When orthorhombic CaY$_{2}$BeO$_{5}$ (calcium yttrium beryllium oxide) (space group Pna2$_{1}$) is calculated with DD-RSH-CAM with spin-orbit coupling, the theoretical DD-RSH-CAM minimum direct gap minus fundamental gap is 0.00 eV.